First-principles data

The (1 0 4) surface of Ba2Pd3PtTl2In2 (space group P-4m2) was studied in r2SCAN, where its surface energy equals 0.76 J/m².
Within r2SCAN, the (0001) surface of InAlO3 (space group R3c) (remark: may be polar) is found to have a surface energy of 1.69 J/m².
Within r2SCAN, the (1 1 0) surface of CaAlRhO4 (space group Pnma) is found to have a surface energy of 1.60 J/m².
Within r2SCAN, the (10-2) surface of Cu7S4 (space group P1) is found to have a surface energy of 0.28 J/m².
The (010) surface of Mg2PN3 (space group Cc) was studied in r2SCAN, where its surface energy equals 1.72 J/m².
The (0 1 0) surface of Na4Ag4GaAl7O16 (space group P1) was studied in r2SCAN, where its surface energy equals 1.25 J/m².
Within r2SCAN, the (001) surface of Ni5Ge3 (space group C2/c) (no spin) is found to have a surface energy of 1.53 J/m².
The (1 0 2) surface of MnFe5Al2 (space group P-4m2) was studied in r2SCAN, where its surface energy equals 1.95 J/m².